bond-breaking step HCOOH* → HCOO* + hydrogen adatom on molybdenum (110) with a preadsorbed CH2CHCHCH2 density of 1.8 nm⁻², slab area 1.12 × 10⁻¹⁴ cm² per cell; r2SCAN+rVV10//rev-vdW-DF2 (remark: the same calculation in rev-vdW-DF2 missed its lab check on clean surfaces' barriers; the layer has a lower arrangement that the search missed; any barrier to entering the layer is left out); apparent activation barrier, referenced to the gas-phase reactant -1.35 eV
reaction Ir(MeCp)(cod)* → Ir(cyclo[CCH2CH2CHCHCH2CH2CH])(MeCp)* + H* on Ir(211) precovered with 7.7 O per nm², 1.82 nm² cell, cod: 1,5-cyclooctadiene; optB88-vdW//rev-vdW-DF2 (remark: the same calculation in rev-vdW-DF2 missed its lab check on clean surfaces' barriers); apparent activation barrier, referenced to the gas-phase reactant -0.15 eV
the reaction AlCpCl2* → AlCpCl* + Cl* on Al-terminated NiAl(100); r2SCAN+rVV10//rev-vdW-DF2 (remark: the same calculation in rev-vdW-DF2 missed its lab check); apparent activation barrier, referenced to the gas-phase reactant -2.87 eV
reaction Rh(MeCp)(chd)* → Rh(cyclo[C(CH2)CHCHCHCH])(chd)* + H* on Rh(211) precovered with 11.2 H per nm², 1.78 nm² cell, chd: 1,3-cyclohexadiene; optB88-vdW//rev-vdW-DF2 (remark: the same calculation in rev-vdW-DF2 missed its lab check on clean surfaces' barriers; the saddle has no imaginary mode on a rigid slab); apparent activation barrier, referenced to the gas-phase reactant -1.43 eV; change in transition-state energy from the clean surface, with both energies relative to the gas 1.09 eV
dissociation of adsorbed Ni(PF3)4 into adsorbed Ni(PF3)3 and PF3 on the Ni/Si-terminated NiSi(111) surface bearing 2.6 H atoms per nm², slab area 1.54 × 10⁻¹⁴ cm² per cell; RPBE//rev-vdW-DF2; apparent activation barrier, referenced to the gas-phase reactant 1.63 eV
reaction Co(iPr-amd)2* → Co(CH3CH(CH3)NC(CH3)NC(CH3)CH3)(iPr-amd)* + H* on Co/Si-terminated CoSi(100) precovered with 5.1 Cl per nm², 1.56 nm² cell, iPr-amd: N,N'-diisopropylacetamidinate; RPBE//rev-vdW-DF2 (remark: any barrier to entering the layer is left out; may be bound too weakly, as this method favours another spin); apparent activation barrier, referenced to the gas-phase reactant 2.32 eV
the reaction Pt(CH3)2(CO)2* → Pt(CH2)(CH3)(CO)2* + H* on Si-terminated PtSi(011) (axes b < a < c) precovered with 5.7 I per nm², 1.58 nm² cell; RPBE//rev-vdW-DF2 (remark: the surface itself rearranges); apparent activation barrier, referenced to the gas-phase reactant 3.94 eV
reaction SiCl4* → SiCl3* + Cl* on Ni-terminated δ-Ni2Si(100) (axes b < a < c) precovered with 2.9 PF3 per nm², slab area 1.05 × 10⁻¹⁴ cm² per cell; rev-vdW-DF2 (remark: this method missed its lab check on clean surfaces' barriers; the layer rearranges into a higher form than its reference, and a lower one may exist; any barrier to entering the layer is left out; the saddle is mainly another motion than the bond's breaking); apparent activation barrier, referenced to the gas-phase reactant -0.19 eV